farringtonite Mg3P2O8, +3% shear strain between [100] and [010] by PET-MAD-S 1.6 (machine-learned potential) → E(ε) − E(0) 1.274 meV atom⁻¹, tangential stress 1.212 GPa
Rh4PAs (space group #166) by DFT-LDA (remark: doubtful: it includes the strain energy of another functional's geometry) → E_form -0.6 eV per atom
BaAg2SnSe4 (space group I222), -3% uniaxial strain along [001] by GGA-PBE → E(ε) − E(0) 2.368 meV atom⁻¹, applied uniaxial stress (σ > 0 for tension) -0.853 GPa
SiSCl2 (space group #12), on the lattice of SiSBr2 by rVV10 (remark: doubtful) → density of states N(E) averaged over approximately EF ± 0.2 eV 0.316 states/eV per atom
Ba2ZrRuO6 (space group Fm-3m) by MACE-MPA-0 (machine-learned potential) (remark: without LO-TO splitting) → ω_max(Γ) 728 cm-1
As2Sb2SeTe5 (space group Pm) by PBE+D3(BJ) → cell parameter a 7.123 Å, lattice parameter b 4.118 Å, lattice constant c 9.958 Å, density ρ 6.490 g/cm3, nearest-neighbor distance averaged over all atoms 2.850 Å, cell angle beta (conventional cell) 103.4 °
InCuO (space group #111) by MACE-MPA-0 (machine-learned potential) → atomic volume 18 Å^3/atom
In2AlP3 (space group #164) by r2SCAN meta-GGA → density of states N(E) averaged over approximately EF ± 0.2 eV 0.445 states/eV per atom
rubidium tellurite (space group #12), +2% biaxial strain in the (010) plane by PET-OMAD-S (machine-learned potential) → E(ε) − E(0) 2.031 meV atom⁻¹, average of the two in-plane principal stresses (tension taken as positive) 0.631 GPa
Bi2Sb2Se3Te3 (space group #8), -3% biaxial strain in the (001) plane by PET-MAD-S 1.6+D3(BJ) (machine-learned potential) → E(ε) − E(0) 8.451 meV atom⁻¹, average of the two in-plane principal stresses (tension taken as positive) -1.495 GPa
Ga3AlPBi3 (space group #8) by r2SCAN meta-GGA (remark: doubtful: it includes the strain energy of another functional's geometry) → E_form -0.1 eV per atom
Ba2RuTaO6 (space group #225), +3% uniaxial strain along [001] by WC → density of states N(E) averaged over approximately EF ± 0.2 eV 0.366 states/eV per atom, spin polarization near EF -71.07 %, maximum atom-resolved spin moment 0.628 Bohr magnetons
Ru4IrNi3 (space group #42), -2% biaxial strain in the (010) plane by PET-OMat-S (machine-learned potential) → atomic volume 13 Å^3/atom
hafnium oxysulfide (space group #198), +1.5% biaxial strain in the (001) plane by GGA-PBEsol → calculated VBM–CBM gap 2.7 eV
In2AlPAs2 (space group #8), at 8 GPa by MACE-MPA-0+D3(BJ) (machine-learned potential) → atomic volume 23 Å^3/atom
YZr2Ni3Al3 (space group #38) by r2SCAN meta-GGA → density of states N(E) averaged over approximately EF ± 0.4 eV 0.516 states/eV per atom
Pd3Li (space group #221) by GGA-PBEsol → atomic volume 14 Å^3/atom
CuMnSeTe (space group #160) by PET-OMat-S (machine-learned potential) (remark: not the ground state) → atomic volume 20 Å^3/atom
rock-salt nickel monohydride by revPBE (remark: without LO-TO splitting) → ω_max(Γ) 491 cm-1
Ru7Co (space group Amm2) by GGA-PBEsol → density of states N(E) averaged over approximately EF ± 0.2 eV 0.948 states/eV per atom
InGa3Se4 (space group #156) by revPBE+D3(BJ) → orientationally averaged effective hole mass (harmonic average) 0.167 m_0
half-Heusler ScNiBi by SevenNet-l3i5 (machine-learned potential) (remark: without LO-TO splitting) → ω_max(Γ) 196 cm-1
Ge5C3 (space group #38) by GFN1-xTB (tight binding) → lowest optical phonon frequency at Γ (imaginary shown as negative) -780.3 cm-1
TlNbO4 (space group #65) by GGA-PBEsol (remark: without LO-TO splitting) → ω_max(Γ) 735 cm-1